DFT results

At the r2SCAN level, As2 Ca1 O8 Ti1 (C2/m) shows a formation energy per atom of -2.27 eV atom⁻¹. According to PBEsol, Ba1 Br4 H2 Sr1 (P1) (67% unlike-species pairs, P1 ordering) has a m_e* of 0.73 m0. At the LDA level, brookite (titania) (+1.5% axial strain in the [100] direction) shows a hole conductivity effective mass (directional harmonic mean) of 1.499 m0. In experiments on unstrained TiO2 (anatase, I41/amd), the hole mass is 0.8 m_e (298 K). At the PBEsol level, Ge1 Hf1 O3 (R3m) shows a formation energy per atom of -2.59 eV atom⁻¹. According to r2SCAN+rVV10, Ge1 N4 Si2 Sn1 (I-4) has a density of electronic states g(E) within roughly 0.2 eV on either side of the Fermi level of 0.141 states/eV per atom. At the HSE06+D3(BJ) level, C₁₄H₁₆Cl₂N₂O₆ (P-1) (+2.4% equibiaxial strain in (100)) shows a calculated bandgap energy of 2.44 eV. According to r2SCAN, 1T-HfS2 (P-3m1) (+2% uniaxial strain along [0001], other dimensions held) has a m_e* of 0.60 m0. According to MS1, Br9 C7 N1 (Fdd2) (remark: doubtful) has a m_e* of 3.55 m0.